Calculated properties

crystal & space group & theory & computed bandgap [eV] \\
\hline
monoclinic NbWO$_{4}$ & No. 14 & PBEsol & 0.00 \\